Calculations on tetragonal HfO8Ti2Zr (P-4m2, no. 115) (-2.4% biaxial strain in (110), no Poisson relaxation) with HSEsol yield a theoretical minimum direct band gap of 3.913 eV.

With DFT-r2SCAN, we obtain for orthorhombic AuGaH4 (Cmmm, no. 65) (in the unit cell of AuInH4) a theoretical minimum direct band gap of 1.474 eV.

Calculations on orthorhombic perovskite potassium niobate with optB88-vdW yield a theoretical minimum direct band gap of 2.664 eV.

With DFT-r2SCAN, we obtain for monoclinic GeO6SiTi (P2, no. 3) (-3.6% [001] uniaxial strain) a theoretical minimum direct band gap of 4.774 eV.